Calculated properties

Compound, Space group, System, Theory, Remark, Defect formation enthalpy ΔHf [eV]
Ag3KSe2, C2/m, "neutral silver vacancy defect (Vac_Ag) (next to 6 Ag and 3 Se), pure-element reservoirs, 36-atom supercell", vdW-DF-C09, doubtful: it includes the strain energy of another functional's geometry, 1.0
Ga2Y, P6/mmm, "neutral yttrium vacancy defect (Vac_Y), supercell of 24 atoms, under yttrium-rich conditions", DFT-PBEsol, -, 3.8
MoW6N7, Cm, "neutral nitrogen vacancy defect (Vac_N) (site 5 of 7), pure-element reservoirs, 42-atom supercell", SevenNet-0 (machine-learned potential), -, 0.9
MoSi2-type CuHf2, I4/mmm, "neutral copper-on-hafnium antisite (Cu_Hf), -1% biaxial (001) strain, 27-atom supercell, Cu-rich conditions", PET-OMat-S (machine-learned potential), -, 0.9
Co (cobalt), Fm-3m, "neutral carbon at an interstitial site (C_i), pure-element reservoirs, 27-atom supercell", DFT-PBEsol, -, 0.5
SnSi3O8, Immm, "neutral oxygen vacancy defect (Vac_O) (site 2 of 3), pure-element reservoirs, 48-atom supercell", DFT (r2SCAN), -, 6.8
BiSbTe3, -, "neutral antimony vacancy defect (Vac_Sb) in a sheet, pure-element reservoirs, 20-atom supercell", DFT (LDA), -, 1.6
Sn2SiGe3, P3m1, "neutral Sn-on-Si antisite, 24-atom cell, from the pure elements", DFT-PBEsol, -, 0.2
Cu3SbSe4, I-42m, "neutral copper-on-antimony antisite (Cu_Sb), pure-element reservoirs, 32-atom supercell", MACE-MPA-0 (machine-learned potential), -, 0.5
MoW3Se7Te, Cm, "neutral selenium vacancy defect (Vac_Se) (site 5 of 7), pure-element reservoirs, 24-atom supercell", rVV10, -, 3.0
open-framework silicon (Si24), Cmcm, "neutral silicon vacancy (Vac_Si) (site 3 of 3), pure-element reservoirs, 60-atom supercell", SCC-DFTB (tight binding), -, 3.9
ZnSiO3 (zinc metasilicate), R32, "neutral zinc vacancy defect (Vac_Zn), pure-element reservoirs, 40-atom supercell", PBEsol+D3, doubtful: it includes the strain energy of another functional's geometry, 5.3
Ti3HfCN, Amm2, "neutral carbon-on-nitrogen antisite (C_N), pure-element reservoirs, 24-atom supercell", DFT-PBEsol, -, 2.3
Si3C, P-4m2, "neutral silicon interstitial (Si_i), supercell of 32 atoms, under silicon-rich conditions", DFT-PBE, -, 1.9
Mo3WS8, Pmm2, "neutral molybdenum vacancy defect (Vac_Mo) (site 1 of 3), pure-element reservoirs, 24-atom supercell", SevenNet-l3i5+D3(BJ) (machine-learned potential), -, 5.1
AlInHgTe4, I-4, "neutral aluminum-on-indium antisite (Al_In), pure-element reservoirs, 35-atom supercell", SevenNet-0+D3(BJ) (machine-learned potential), -, -0.2
MgO, Fm-3m, "neutral O vacancy, 32-atom cell, O-rich", SCAN, doubtful: it includes the strain energy of another functional's geometry, 7.6
Zn4MgO5, R3m, "neutral oxygen vacancy defect (Vac_O) (site 1 of 5), pure-element reservoirs, 30-atom supercell", DFT-PBE, -, 4.2
SnGe2Si3N8, Pm, "neutral tin-on-silicon antisite (Sn_Si) (site 3 of 3), pure-element reservoirs, 28-atom supercell", DFT (LDA), doubtful: it includes the strain energy of another functional's geometry, 2.7
Ru4Ge3Si, R3, "neutral ruthenium-on-silicon antisite (Ru_Si), pure-element reservoirs, 32-atom supercell", DFT-PBEsol, -, 2.8
Sb4S3Te3, -, "neutral Sb vacancy (next to 1 S and 5 Te) in a sheet, 20-atom cell, from the pure elements", r2SCAN+SOC, doubtful: it includes the strain energy of another functional's geometry, 0.8
IrCo2Ni3Al6, I4/mmm, "neutral Al-on-Ni antisite (14-fold site), 24-atom cell, from the pure elements", RPBE, doubtful: it includes the strain energy of another functional's geometry, 1.4
Sc4Co7Ge6, Im-3m, "neutral Sc-on-Co antisite (6-fold site), 34-atom cell, from the pure elements", DFT (LDA), -, 1.8
KZnLaH6, P3m1, "neutral Zn vacancy, 54-atom cell, from the pure elements", PW91, doubtful: it includes the strain energy of another functional's geometry, 3.4
Zr4CN3, P4/mmm, "neutral zirconium vacancy defect (Vac_Zr) (site 2 of 3), +2.4% biaxial (001) strain, 32-atom supercell, elemental reference states", DFT (r2SCAN), doubtful, 4.6
Al2Se3 (aluminum selenide), R3, "neutral selenium interstitial (Se_i), supercell of 30 atoms, under aluminum-rich conditions", DFT-PBEsol, -, 2.0
SnGe7, P3m1, "neutral tin-on-germanium antisite (Sn_Ge) (site 3 of 7), supercell of 32 atoms, under tin-rich conditions", PET-MAD-S 1.6 (machine-learned potential), -, 0.2
Ti3ZrN4, Pm-3m, "neutral zirconium vacancy defect (Vac_Zr), pure-element reservoirs, 32-atom supercell", DFT (r2SCAN), -, 3.5
ZnCdS2, P3m1, "neutral oxygen at an interstitial site (O_i), pure-element reservoirs, 36-atom supercell", optB88-vdW, doubtful: it includes the strain energy of another functional's geometry, 0.1
MnCdSSe, R3m, "neutral cadmium-on-manganese antisite (Cd_Mn), pure-element reservoirs, 32-atom supercell", DFT-PBEsol, -, -0.3
IrTiSi, Pnma, "neutral iridium vacancy defect (Vac_Ir), pure-element reservoirs, 24-atom supercell", PET-OMat-S (machine-learned potential), -, 2.9
ScYN2, Pmmn, "neutral nitrogen vacancy defect (Vac_N) (next to 4 Sc and 2 Y), pure-element reservoirs, 32-atom supercell", DFT (LDA), -, 3.8